Relaxed structures from a DFT study of interstitial H near the interface of SiO2 on Si(001)

They can include metastable forms and reference structures, such as a clean host or a free molecule. Learned potentials proposed many of the starting structures, and made any amorphous part.

A periodic cell (H7O86Si166, charge +1), relaxed in r2SCAN:
259
Lattice="12.1738 0 0 0 12.1738 0 -0.3008 0.1299 29.8115" pbc="T T T"
O 0.976 8.326 0.001
O 5.979 6.069 0.101
Si 9.367 11.248 0.107
O 3.816 1.387 0.215
Si 2.471 8.95 0.402
Si 2.265 0.924 0.536
O 10.422 10.084 0.474
Si 4.49 5.552 0.635
Si 11.737 7.675 0.628
Si 7.121 10.565 0.623
Si 5.295 1.921 0.695
Si 11.913 3.908 0.727
Si 7.467 6.617 0.665
Si 9.566 3.281 0.887
O 9.888 0.297 1.018
Si 2.328 10.982 1.678
Si 3.525 7.34 1.822
Si 6.119 0.077 1.919
Si 1.119 2.434 1.946
Si 7.209 8.588 1.927
Si 10.913 9.429 1.918
Si 8.419 4.964 2.029
Si 12.109 5.866 1.98
Si 4.827 3.736 2.067
Si 9.667 1.393 2.215
Si 4.179 11.559 3.142
Si 5.332 8.01 3.237
Si 0.519 10.417 3.159
Si 2.923 3.14 3.311
Si 1.771 6.639 3.256
Si 9.044 9.091 3.325
Si 7.808 0.688 3.43
Si 11.586 1.783 3.446
Si 6.649 4.284 3.405
Si 10.252 5.554 3.381
Si 1.128 8.548 4.538
Si 3.549 1.22 4.557
Si 5.996 6.179 4.637
Si 4.755 9.804 4.626
Si 10.878 3.679 4.689
Si 2.368 4.916 4.72
Si 8.444 10.959 4.664
Si -0.046 12.108 4.718
Si 7.207 2.481 4.783
Si 9.654 7.342 4.755
Si 1.783 0.608 6.012
Si 5.334 1.834 6.016
Si 0.522 4.305 6.042
Si 4.206 5.528 6.035
Si 11.524 7.97 6.013
Si 2.932 9.155 5.968
Si 6.597 10.369 6.009
Si 10.262 11.554 6.04
Si 9.066 3.072 6.074
Si 7.803 6.736 6.055
Si 9.667 1.225 7.39
Si 1.142 2.453 7.362
Si 4.779 3.676 7.378
Si 8.428 4.902 7.409
Si -0.075 6.134 7.385
Si 3.569 7.352 7.375
Si 7.206 8.559 7.406
Si 10.878 9.754 7.412
Si 2.359 10.965 7.376
Si 5.987 12.197 7.376
Si 7.822 0.641 8.732
Si 11.493 1.848 8.733
Si 2.957 3.076 8.732
Si 10.269 5.52 8.744
Si 1.752 6.721 8.741
Si 0.529 10.394 8.749
Si 4.172 11.575 8.743
Si 6.601 4.269 8.758
Si 5.389 7.939 8.765
Si 9.042 9.146 8.77
Si -0.079 0.048 10.114
Si 3.56 1.248 10.088
Si 7.236 2.46 10.119
Si 10.884 3.68 10.091
Si 2.368 4.894 10.107
Si 5.994 6.096 10.131
Si 9.631 7.302 10.132
Si 1.12 8.546 10.08
Si 4.789 9.769 10.114
Si 8.43 10.999 10.097
Si 5.388 1.845 11.442
Si 11.477 7.931 11.446
Si 2.938 9.152 11.427
Si 1.743 0.658 11.476
Si 9.066 3.105 11.476
Si 0.562 4.237 11.452
Si 4.172 5.48 11.513
Si 7.816 6.68 11.518
Si 6.609 10.399 11.466
Si 10.251 11.631 11.452
Si 9.68 1.298 12.833
Si -0.078 6.066 12.768
Si 3.582 7.38 12.83
Si 7.188 8.554 12.797
Si 10.801 9.761 12.759
Si 2.342 10.968 12.769
Si 5.991 12.227 12.828
Si 1.178 2.464 12.904
Si 4.816 3.635 12.855
Si 8.452 4.871 12.933
Si 0.465 10.376 14.048
Si 1.84 6.429 14.068
Si 8.981 9.207 14.14
Si 4.143 11.549 14.142
Si 7.816 0.762 14.159
Si 11.49 1.897 14.242
Si 10.362 5.512 14.225
Si 5.389 7.981 14.196
Si 3.063 2.973 14.28
Si 6.585 4.224 14.291
H 1.095 7.369 15.21
Si 8.35 11.086 15.435
Si 5.985 6.158 15.506
Si 9.723 7.421 15.465
Si -0.117 12.142 15.468
Si 3.603 1.093 15.641
Si 2.539 4.818 15.646
Si 4.783 9.79 15.568
Si 10.925 3.709 15.672
Si 7.149 2.393 15.763
Si 0.927 8.849 15.755
Si 7.946 6.593 16.677
Si 1.782 0.139 16.832
Si 6.444 10.94 16.804
Si 10.215 11.488 16.766
Si 8.884 3.551 16.916
Si 2.876 9.41 16.895
Si 5.541 1.057 17.026
Si 0.67 4.358 16.963
Si 4.327 5.578 17.044
Si 11.113 8.543 17.019
O 8.29 5.065 17.148
O 10.549 10.011 17.414
O 2.37 10.881 17.397
O 0.396 5.851 17.572
H 4.809 4.349 17.744
H 9.976 0.28 17.87
O 7.857 7.632 17.929
O 1.233 0.846 18.187
O 3.073 8.43 18.196
O 6.899 10.166 18.189
O 1.05 3.434 18.255
O 9.221 3.095 18.451
O 11.291 7.862 18.48
Si 4.152 7.303 18.688
Si 7.04 8.684 18.839
Si 11.711 6.351 18.858
O 10.396 5.437 18.963
O 5.544 8.084 18.967
Si 1.585 2.143 19.076
Si 4.607 1.359 19.228
O 3.199 2.21 19.241
Si 9.676 4.144 19.614
O 4.323 12.031 19.808
O 5.626 2.149 20.206
O 0.434 6.317 20.177
O 3.722 6.717 20.155
O 7.841 8.818 20.226
O 8.413 4.668 20.441
O 0.799 1.996 20.478
O 10.769 3.419 20.514
H 2.138 11.012 20.598
O 6.072 5.723 20.803
O 10.601 0.876 21.142
O 8.01 1.476 21.067
H 2.425 7.954 21.121
O 8.727 11.151 21.128
Si 3.467 11.395 21.065
Si 11.543 2.202 21.212
Si 4.714 6.357 21.417
Si 6.566 2.035 21.523
Si 7.279 4.937 21.538
Si 8.133 9.708 21.552
Si 9.117 0.448 21.653
Si 0.546 6.932 21.672
O 4.221 10.102 21.678
O 1.715 8.041 21.765
O 6.749 3.524 22.129
O 11.322 7.634 22.052
O 3.359 0.36 22.21
O 5.076 7.71 22.206
O 4.007 5.247 22.343
O 6.732 9.834 22.332
O 9.211 9.037 22.526
O 5.876 1.075 22.64
O 0.793 5.663 22.642
Si 5.245 9.269 22.601
O 11.778 2.652 22.743
O 7.781 5.857 22.771
Si 4.351 1.139 23.218
O 3.915 2.688 23.171
O 9.964 4.571 23.205
Si 10.405 8.232 23.229
O 9.026 0.548 23.265
Si 3.88 4.23 23.601
Si 10.995 3.516 23.87
Si 8.957 5.655 23.869
O 9.75 7.037 24.113
Si 1.08 5.303 24.186
O 11.307 9.145 24.223
O 4.982 9.435 24.197
O 2.455 4.488 24.302
O 11.296 0.24 24.459
Si 9.847 0.937 24.596
O 4.256 0.452 24.687
O -0.098 4.335 24.749
O 5.048 4.51 24.692
O 10.092 2.525 24.766
O 1.15 6.67 25.027
O 1.703 11.999 24.958
O 4.81 7.052 25.129
O 8.383 5.113 25.267
Si 5.438 8.506 25.452
O 7.066 8.491 25.595
Si 0.225 12.161 25.601
Si 11.187 9.38 25.833
Si 3.091 12.278 25.761
O 9.057 0.439 25.89
Si 4.948 5.624 25.866
O 9.592 9.43 26.083
O -0.238 10.754 26.297
Si 1.122 7.378 26.478
O 2.266 8.523 26.503
O 0.317 1.323 26.559
O 11.867 8.137 26.637
Si 8.078 9.261 26.61
O 2.914 1.397 26.73
Si 7.748 5.071 26.745
O 3.315 11.006 26.728
O 3.675 5.261 26.771
O 6.282 5.749 26.759
O 7.455 10.744 26.815
O 4.825 8.973 26.881
O 7.454 3.548 27.18
Si 8.274 12.09 27.18
Si 3.329 9.48 27.254
Si 1.559 1.931 27.452
O 1.75 3.551 27.613
O 1.38 6.209 27.591
O 7.263 1.028 27.755
Si 2.474 5.009 27.811
O 8.737 5.864 27.761
O 8.18 8.465 28.012
Si 7.282 2.51 28.397
O 9.325 11.73 28.356
Si 8.745 7.147 28.783
O 3.027 9.384 28.845
O 1.271 1.213 28.88
H -0.157 4.278 29.131
O 5.892 2.611 29.241
H 6.03 10.478 29.194
O 8.56 2.788 29.343
O 3.156 5.155 29.278
O 10.274 7.416 29.32

A periodic cell (H7O86Si166, charge +1), relaxed in r2SCAN:
259
Lattice="12.1738 0 0 0 12.1738 0 -0.3008 0.1299 29.8115" pbc="T T T"
O 0.983 8.327 -0.002
O 5.986 6.069 0.1
Si 9.372 11.25 0.105
O 3.821 1.388 0.211
Si 2.477 8.951 0.402
Si 2.27 0.925 0.533
O 10.427 10.083 0.468
Si 4.497 5.552 0.634
Si 11.744 7.676 0.624
Si 7.127 10.566 0.62
Si 5.299 1.922 0.693
Si 11.918 3.908 0.722
Si 7.474 6.617 0.664
Si 9.571 3.281 0.884
O 9.896 0.295 1.018
Si 2.334 10.983 1.675
Si 3.531 7.34 1.82
Si 6.125 0.079 1.917
Si 1.125 2.435 1.943
Si 7.215 8.589 1.923
Si 10.919 9.43 1.912
Si 8.426 4.964 2.026
Si 12.115 5.866 1.975
Si 4.832 3.736 2.066
Si 9.673 1.394 2.213
Si 4.184 11.561 3.138
Si 5.338 8.01 3.233
Si 0.525 10.417 3.153
Si 2.928 3.141 3.308
Si 1.776 6.639 3.251
Si 9.051 9.094 3.321
Si 7.814 0.689 3.427
Si 11.592 1.785 3.444
Si 6.655 4.284 3.403
Si 10.259 5.555 3.376
Si 1.133 8.548 4.531
Si 3.554 1.22 4.553
Si 6.003 6.18 4.633
Si 4.761 9.804 4.62
Si 10.884 3.681 4.686
Si 2.373 4.917 4.716
Si 9.66 7.343 4.749
Si 8.451 10.961 4.66
Si -0.038 12.108 4.712
Si 7.214 2.482 4.781
Si 1.787 0.609 6.008
Si 5.339 1.835 6.011
Si 0.528 4.307 6.039
Si 4.21 5.53 6.029
Si 7.809 6.737 6.05
Si 11.53 7.971 6.008
Si 2.937 9.155 5.96
Si 6.603 10.367 6.002
Si 10.272 11.555 6.035
Si 9.073 3.073 6.071
Si 9.682 1.227 7.383
Si 1.147 2.454 7.358
Si 4.784 3.677 7.371
Si 8.435 4.905 7.404
Si -0.069 6.136 7.382
Si 3.574 7.354 7.368
Si 7.211 8.559 7.402
Si 10.883 9.753 7.408
Si 2.362 10.962 7.368
Si 5.994 12.195 7.366
Si 7.838 0.631 8.714
Si 11.501 1.859 8.736
Si 2.961 3.079 8.725
Si 6.605 4.273 8.748
Si 10.274 5.526 8.741
Si 1.757 6.73 8.735
Si 0.536 10.389 8.745
Si 4.179 11.567 8.73
Si 5.393 7.938 8.76
Si 9.047 9.143 8.764
Si -0.078 0.046 10.102
Si 3.567 1.243 10.069
Si 7.259 2.455 10.086
Si 10.897 3.697 10.099
Si 2.376 4.901 10.096
Si 5.991 6.093 10.128
Si 9.636 7.304 10.131
Si 1.125 8.547 10.086
Si 4.791 9.767 10.108
Si 8.439 10.995 10.092
Si 5.422 1.809 11.398
Si 2.952 9.139 11.43
Si 1.755 0.641 11.457
Si 9.066 3.108 11.465
Si 0.568 4.298 11.458
Si 4.164 5.495 11.511
Si 7.815 6.678 11.509
Si 11.478 7.931 11.452
Si 6.617 10.388 11.456
Si 10.26 11.624 11.45
Si 9.677 1.297 12.813
Si 4.867 3.615 12.783
Si -0.054 6.107 12.815
Si 3.547 7.358 12.85
Si 7.192 8.546 12.79
Si 10.83 9.768 12.768
Si 2.334 10.956 12.769
Si 6.006 12.214 12.823
Si 1.134 2.469 12.851
Si 8.44 4.865 12.925
Si 3.129 2.727 14.088
Si 8.992 9.197 14.124
Si 0.49 10.352 14.089
Si 4.153 11.527 14.127
Si 7.831 0.75 14.158
Si 11.48 1.899 14.221
Si 10.343 5.523 14.206
Si 1.708 6.798 14.225
Si 5.377 7.985 14.175
Si 6.574 4.211 14.293
H 3.174 4.151 14.898
Si 8.372 11.07 15.43
Si -0.113 12.162 15.431
Si 5.975 6.163 15.491
Si 9.711 7.413 15.463
Si 10.909 3.709 15.637
Si 1.034 8.603 15.581
Si 4.783 9.777 15.579
Si 3.61 1.049 15.674
Si 7.158 2.383 15.759
Si 2.433 5.21 15.803
Si 7.933 6.59 16.674
Si 10.263 11.454 16.738
Si 1.748 0.107 16.831
Si 2.831 9.371 16.849
Si 6.464 10.928 16.791
Si 8.887 3.551 16.911
Si 11.235 8.483 16.915
Si 5.565 1.044 17.029
Si 0.633 4.305 16.965
O 8.283 5.06 17.137
Si 4.355 5.677 17.111
O 10.714 9.977 17.284
O 2.323 10.84 17.347
O 0.365 5.777 17.615
H 4.705 4.382 17.764
H 10.014 0.181 17.893
O 7.788 7.6 17.943
O 1.242 0.774 18.222
O 1.052 3.349 18.207
O 3.06 8.458 18.203
O 6.944 10.175 18.179
O 9.245 3.111 18.445
O 11.35 7.862 18.418
Si 4.162 7.386 18.742
Si 11.694 6.36 18.873
Si 7.05 8.705 18.857
O 10.348 5.493 19.002
Si 1.588 2.092 19.077
O 5.532 8.186 19.06
Si 4.615 1.339 19.23
O 3.201 2.18 19.237
Si 9.67 4.161 19.62
O 4.338 12.012 19.815
O 5.626 2.144 20.202
O 0.419 6.33 20.19
O 3.713 6.763 20.188
O 7.892 8.832 20.221
O 8.389 4.635 20.448
O 0.801 1.998 20.481
O 10.788 3.447 20.501
H 2.14 11.012 20.592
O 6.06 5.733 20.805
O 10.596 0.903 21.14
O 8.008 1.498 21.078
O 8.73 11.172 21.126
Si 3.468 11.389 21.069
Si 11.544 2.223 21.209
H 2.414 7.972 21.152
Si 4.711 6.371 21.436
Si 6.557 2.042 21.527
Si 7.261 4.937 21.542
Si 8.145 9.726 21.552
Si 9.117 0.468 21.655
Si 0.531 6.946 21.683
O 4.206 10.096 21.698
O 1.69 8.063 21.78
O 6.717 3.531 22.137
O 11.3 7.638 22.059
O 3.356 0.364 22.205
O 5.088 7.711 22.238
O 4 5.253 22.349
O 6.729 9.847 22.306
O 9.21 9.07 22.549
O 5.871 1.075 22.639
Si 5.251 9.277 22.609
O 11.778 2.673 22.741
O 0.789 5.677 22.652
O 7.774 5.86 22.768
Si 4.346 1.141 23.217
O 3.911 2.691 23.174
O 9.963 4.586 23.206
Si 10.397 8.244 23.241
O 9.028 0.558 23.268
Si 3.875 4.233 23.604
Si 10.993 3.53 23.872
Si 8.949 5.664 23.868
O 9.731 7.051 24.119
Si 1.078 5.311 24.193
O 11.314 9.144 24.232
O 5.006 9.451 24.206
O 2.449 4.488 24.304
O 11.3 0.249 24.459
Si 9.85 0.946 24.597
O 4.256 0.453 24.684
O 5.044 4.517 24.693
O 10.092 2.535 24.764
O -0.102 4.346 24.755
O 1.155 6.675 25.037
O 1.705 12.003 24.959
O 4.815 7.062 25.132
O 8.374 5.114 25.263
Si 5.45 8.513 25.459
O 7.077 8.489 25.603
Si 0.227 12.169 25.602
Si 11.194 9.386 25.841
Si 3.093 12.28 25.761
O 9.062 0.447 25.891
Si 4.947 5.632 25.867
O 9.599 9.434 26.091
O -0.235 10.763 26.3
Si 1.128 7.384 26.488
O 2.276 8.525 26.508
O 0.319 1.331 26.558
O 11.876 8.146 26.649
Si 8.086 9.265 26.616
O 2.917 1.401 26.729
Si 7.746 5.075 26.745
O 3.318 11.01 26.729
O 3.671 5.272 26.769
O 6.279 5.751 26.763
O 7.46 10.748 26.813
O 4.835 8.98 26.886
O 7.457 3.552 27.181
Si 8.277 12.095 27.179
Si 3.338 9.485 27.257
Si 1.563 1.936 27.451
O 1.754 3.556 27.612
O 1.382 6.215 27.602
O 7.264 1.031 27.753
Si 2.476 5.013 27.814
O 8.739 5.871 27.754
O 8.186 8.473 28.02
Si 7.285 2.512 28.396
O 9.328 11.736 28.355
Si 8.751 7.15 28.783
O 3.036 9.389 28.848
O 1.275 1.215 28.878
H -0.153 4.277 29.126
O 5.896 2.615 29.24
H 6.036 10.48 29.19
O 8.565 2.786 29.341
O 3.163 5.153 29.278
O 10.281 7.415 29.317

A periodic cell (H7O86Si166, charge +1), relaxed in r2SCAN:
259
Lattice="12.1738 0 0 0 12.1738 0 -0.3008 0.1299 29.8115" pbc="T T T"
O 0.982 8.329 -0.002
O 5.986 6.079 0.096
Si 9.38 11.25 0.112
O 3.818 1.396 0.205
Si 2.476 8.949 0.404
Si 2.27 0.928 0.536
O 10.437 10.086 0.473
Si 4.498 5.558 0.629
Si 11.745 7.676 0.626
Si 7.133 10.572 0.623
Si 5.297 1.93 0.688
Si 11.923 3.916 0.719
Si 7.474 6.628 0.664
Si 9.575 3.289 0.88
O 9.908 0.303 1.012
Si 2.338 10.987 1.673
Si 3.536 7.345 1.821
Si 6.129 0.089 1.91
Si 1.133 2.446 1.939
Si 7.219 8.598 1.926
Si 10.926 9.432 1.917
Si 8.434 4.976 2.022
Si 12.124 5.871 1.977
Si 4.838 3.745 2.062
Si 9.682 1.403 2.207
Si 4.19 11.571 3.132
Si 5.342 8.021 3.232
Si 0.531 10.426 3.154
Si 2.936 3.155 3.304
Si 1.783 6.65 3.254
Si 9.056 9.103 3.321
Si 7.821 0.702 3.416
Si 11.601 1.797 3.438
Si 6.663 4.298 3.395
Si 10.267 5.567 3.375
Si 3.566 1.234 4.544
Si 1.144 8.563 4.534
Si 6.014 6.193 4.629
Si 4.767 9.819 4.615
Si 10.901 3.693 4.681
Si 2.388 4.93 4.715
Si 9.674 7.357 4.748
Si 8.459 10.976 4.652
Si -0.03 12.124 4.708
Si 7.229 2.498 4.769
Si 1.801 0.625 5.998
Si 5.354 1.855 5.997
Si 0.544 4.321 6.036
Si 4.226 5.547 6.028
Si 7.822 6.752 6.045
Si 11.542 7.989 6.009
Si 2.948 9.174 5.962
Si 6.609 10.39 5.991
Si 10.277 11.574 6.028
Si 9.089 3.087 6.059
Si 6.009 0.048 7.355
Si 9.689 1.245 7.38
Si 1.171 2.468 7.351
Si 4.806 3.694 7.364
Si 8.457 4.917 7.391
Si -0.051 6.152 7.376
Si 3.59 7.373 7.365
Si 7.222 8.584 7.384
Si 10.898 9.779 7.403
Si 2.378 10.989 7.366
Si 7.841 0.661 8.718
Si 11.52 1.867 8.717
Si 2.987 3.095 8.721
Si 6.634 4.283 8.737
Si 10.293 5.538 8.729
Si 1.774 6.746 8.733
Si 5.413 7.965 8.748
Si 9.052 9.179 8.747
Si 0.55 10.422 8.742
Si 4.196 11.611 8.722
Si -0.051 0.08 10.111
Si 3.593 1.275 10.088
Si 7.256 2.476 10.108
Si 10.919 3.697 10.075
Si 2.394 4.912 10.088
Si 6.026 6.11 10.096
Si 9.643 7.333 10.092
Si 1.147 8.576 10.07
Si 4.827 9.813 10.08
Si 8.462 11.032 10.09
Si 9.1 3.101 11.448
Si 0.585 4.279 11.442
Si 11.472 7.973 11.406
Si 2.986 9.204 11.389
Si 6.637 10.439 11.449
Si 1.772 0.697 11.474
Si 5.421 1.864 11.457
Si 4.208 5.51 11.471
Si 7.842 6.698 11.483
Si 10.284 11.661 11.455
Si -0.077 6.119 12.712
Si 3.618 7.403 12.744
Si 9.713 1.321 12.848
Si 4.82 3.674 12.844
Si 7.23 8.583 12.751
Si 10.858 9.799 12.757
Si 2.374 11.005 12.754
Si 6.041 0.077 12.856
Si 1.177 2.502 12.908
Si 8.479 4.865 12.873
Si 1.733 6.84 14.004
Si 5.417 8.03 14.128
Si 9.016 9.226 14.108
Si 0.537 10.378 14.063
Si 4.168 11.592 14.143
Si 7.884 0.752 14.211
Si 6.631 4.206 14.243
Si 10.373 5.503 14.164
Si 11.514 1.905 14.283
Si 3.065 3.003 14.298
Si 2.394 5.034 15.289
Si 6.198 6.223 15.367
Si 9.801 7.419 15.372
Si 1.155 8.579 15.461
Si 4.848 9.818 15.546
Si 8.44 11.061 15.494
Si -0.078 12.136 15.482
Si 3.593 1.108 15.686
Si 10.876 3.735 15.679
Si 7.151 2.405 15.778
H 3.56 5.942 16.025
Si 8.065 6.655 16.639
O 1.558 5.011 16.664
Si 11.403 8.343 16.776
Si 2.919 9.331 16.778
Si 6.488 10.97 16.807
Si 10.368 11.293 16.815
Si 8.855 3.593 16.916
Si 1.797 12.237 16.869
Si 5.542 1.075 17.045
Si 4.722 5.741 17.07
O 8.293 5.121 17.17
O 10.863 9.794 17.3
O 2.376 10.771 17.309
Si 0.255 4.368 17.409
H 4.586 4.32 17.482
O 7.812 7.698 17.86
H 10.136 12.118 18.028
O 11.644 7.471 18.12
O 3.145 8.371 18.108
O 6.917 10.228 18.22
O 1.308 0.622 18.317
O 0.854 3.149 18.283
O 9.235 3.144 18.443
Si 4.258 7.372 18.733
Si 7.092 8.746 18.85
Si 11.665 6.03 18.855
Si 1.54 1.981 19.146
O 5.594 8.186 19.121
O 10.149 5.592 19.235
Si 4.574 1.361 19.251
O 3.151 2.194 19.266
Si 9.597 4.134 19.692
O 4.306 12.028 19.824
O 3.733 6.703 20.125
O 5.572 2.167 20.238
O 0.413 6.179 20.166
O 7.971 8.834 20.189
O 10.796 3.413 20.473
O 8.289 4.437 20.545
O 0.775 1.872 20.563
H 2.14 10.94 20.58
O 6.027 5.673 20.836
H 2.385 7.862 21.011
O 7.947 1.506 21.117
O 8.657 11.182 21.15
Si 3.452 11.359 21.066
O 10.528 0.892 21.169
Si 11.509 2.185 21.234
Si 4.666 6.319 21.431
Si 8.161 9.7 21.549
Si 6.489 2.024 21.569
Si 7.19 4.866 21.619
Si 0.522 6.858 21.634
Si 9.051 0.468 21.688
O 1.699 7.962 21.678
O 4.238 10.086 21.675
O 11.316 7.596 22.026
O 3.295 0.312 22.22
O 6.608 3.491 22.249
O 5.011 7.664 22.232
O 3.93 5.206 22.33
O 6.742 9.718 22.302
O 9.267 9.084 22.522
O 5.809 1.011 22.639
Si 5.237 9.225 22.596
O 0.769 5.632 22.656
O 11.737 2.66 22.757
O 7.732 5.83 22.797
Si 4.288 1.095 23.225
O 3.862 2.648 23.182
O 9.938 4.575 23.199
Si 10.428 8.221 23.211
O 8.975 0.553 23.3
Si 3.833 4.194 23.601
Si 10.959 3.523 23.884
Si 8.937 5.659 23.871
O 9.725 7.045 24.085
Si 1.053 5.287 24.201
O 11.343 9.107 24.217
O 4.991 9.421 24.19
O 2.416 4.451 24.32
O 11.266 0.252 24.467
Si 9.816 0.947 24.615
O 4.223 0.417 24.695
O 5.012 4.5 24.673
O 10.053 2.536 24.779
O -0.139 4.34 24.771
O 1.142 6.657 25.034
O 1.672 11.995 24.963
O 4.805 7.042 25.132
O 8.391 5.119 25.279
Si 5.436 8.496 25.452
O 7.063 8.475 25.597
Si 0.196 12.162 25.607
Si 11.187 9.365 25.821
Si 3.058 12.262 25.772
O 9.042 0.452 25.915
Si 4.932 5.607 25.857
O 9.587 9.418 26.044
O -0.26 10.747 26.29
Si 1.113 7.366 26.486
O 2.261 8.506 26.509
O 0.294 1.319 26.569
O 11.86 8.129 26.644
Si 8.083 9.253 26.598
O 2.893 1.388 26.732
O 6.267 5.716 26.75
O 3.282 10.994 26.739
Si 7.742 5.058 26.75
O 3.658 5.251 26.763
O 7.456 10.733 26.812
O 4.819 8.975 26.873
O 7.464 3.527 27.17
Si 8.264 12.081 27.196
Si 3.322 9.467 27.257
Si 1.542 1.926 27.458
O 1.741 3.545 27.621
O 1.369 6.199 27.6
O 7.252 1.012 27.784
Si 2.467 5.002 27.815
O 8.722 5.852 27.774
O 8.202 8.462 28.001
Si 7.283 2.505 28.4
O 9.327 11.719 28.358
Si 8.75 7.145 28.784
O 3.037 9.37 28.849
O 1.262 1.207 28.886
H -0.15 4.293 29.124
O 5.89 2.627 29.235
H 6.05 10.482 29.189
O 8.561 2.791 29.343
O 3.162 5.156 29.275
O 10.281 7.409 29.32
